{"compound": "wurtzite GaN", "space_group": "P63mc", "system": "interstitial Fe, charge +2, spin 2, about Cs symmetry, nucleus: Ga with 4 N at 1.89 to 2.06 Å and 1 Fe at 2.52 Å, 2.52 Å from the atom with the most spin, mean of 2 alike", "method": "PBEsol on HSE06 geometries", "remark": "the sign means little, as η is near 1", "CQ(⁶⁹Ga) [MHz]": 33.3}
{"compound": "monoclinic InGaZnO4", "space_group": "P2/m", "system": "W_In–V_In pair, Ga and Zn ordered in rows, charge +1, spin 1/2, on the In site with 6 O at a mean 2.19 Å and the In site with 6 O at a mean 2.19 Å, about C1 symmetry, nucleus: Ga with 5 O at 1.87 to 2.16 Å, 4.78 Å from the atom with the most spin", "method": "r2SCAN on HSE06 geometries", "CQ(⁶⁹Ga) [MHz]": 7.44, "local spin population from Voronoi analysis [electrons]": 0.000}
{"compound": "β-Ga2O3", "system": "F_O–V_Ga pair, charge +1, spin 3/2, on the Ga site with 4 O at a mean 1.84 Å and the O site with 3 Ga at a mean 1.91 Å, about Cs symmetry, nucleus: Ga with 6 O at 1.91 to 2.06 Å, 3.42 Å from the atom with the most spin, mean of 2 alike", "method": "r2SCAN on HSE06 geometries", "remark": "the ground state is unsure; the sign means little, as η is near 1", "CQ(⁶⁹Ga) [MHz]": 10.2}